According to SCAN, YScRh₂Te₂ (No. 115) has a calculated E_g of 0.37 eV.
At the optB88-vdW level, O-site N (next to 2 Cu) in Ba₂CuO₃ (No. 71) (N doping level: 16.7%) shows a DOS within ~0.4 eV of E_F of 0.327 states/eV per atom.
According to optB86b-vdW, the neutral Rh vacancy (site 2 of 3) in Sr₂Rh₄InAs₃ (No. 115) (30-atom cell, μ_i = μ_i(pure element)) (remark: doubtful: it includes the strain energy of another functional's geometry) has a formation energy E_f of 1.20 eV.
At the r2SCAN meta-GGA level, Pt₅Zn₄Ga (101) (No. 123) (film thickness 11.2 Å) shows a DOS within ~0.2 eV of E_F of 0.300 states/eV per atom.
At the GGA-PBEsol level, TlMnCl3 (Pnma) shows an atomic volume of 24.1 Å^3/atom.
At the MACE-MPA-0 (machine-learned potential) level, YbRu₂Ge₂ (100) (No. 139) (film thickness 4.2 Å) shows a surface energy per unit area of 1.54 J/m².
At the mBEEF level, N-site O (site 2 of 2) in Ta₂WCN₂ (No. 1) (site fraction 1/12) (remark: doubtful: it includes the strain energy of another functional's geometry) shows an energy of substitution of -0.76 eV.
At the HSE03 level, InHBr (001) (No. 12) (film thickness 17.9 Å) shows a valence band maximum below the vacuum level of 5.38 eV.
At the GGA-PBEsol level, CaPb₄S₅ (010) (No. 71) (film thickness 8.8 Å) shows a valence band maximum below the vacuum level of 4.35 eV.
At the r2SCAN meta-GGA level, the neutral Ga vacancy (site 3 of 6) in Ga₆AlSb₇ (No. 1) (28-atom simulation cell) shows an average displacement of first-nearest-neighbor atoms away from the defect site of -0.244 Å and a maximum host-atom displacement Δr_max of 0.280 Å.
At the GGA-PBEsol level, vanadium-site Sb (next to 1 S and 5 Se) in Mo₂V₂S₅Se₃ (No. 6) (site fraction 1/4) shows a DOS within ~0.4 eV of E_F of 0.509 states/eV per atom, a DOS spin polarization near E_F of 1.97 % and a largest atomic spin magnetic moment of 0.351 μ_B.
According to HSE06 hybrid DFT, the neutral I vacancy in Cs₃Au₂I (No. 123) (24-atom cell, μ_i = μ_i(pure element)) (remark: doubtful: it includes the strain energy of another functional's geometry) has a formation energy E_f of 3.38 eV.